Computed values

1. cubic Ni₃InN [Pm-3m], neutral N vacancy defect: r2SCAN with the RPA's correction energy of a vacancy of the most electronegative element with the RPA's correction -0.04 eV
2. CdZn3O4 [P-43m], neutral O vacancy: r2SCAN with the RPA's correction energy of a vacancy of the most electronegative element with the RPA's correction 3.60 eV
3. rock-salt LiF, neutral F vacancy defect: r2SCAN with the RPA's correction energy of a vacancy of the most electronegative element with the RPA's correction 7.61 eV
4. orthorhombic LaGaO₃ [Pnma], neutral O vacancy defect: r2SCAN+U with the RPA's correction energy of a vacancy of the most electronegative element with the RPA's correction 5.90 eV